Q: What does r2SCAN+rVV10 give for the band of the O-H stretch of hydrogen-bonded OH bonded to Si (the lower in wavenumber of 2 such; one mode per cell) at the reacting site after the step O-SiMe3* + SiH(NMe2)3 → O-SiH(NMe2)2* + SiMe3(NMe2) (earlier: SiMe3(NMe2) binds at O-H and loses NMe2 as HNMe2) on OH-terminated α-cristobalite SiO2(101) with 4.9 single Si-OH groups per nm² (1.6 nm² cell) (remark: not checked against measurements; the product may have lower forms)?
A: The absolute IR intensity A per cell (E-field perpendicular to the surface) is 770 km/mol.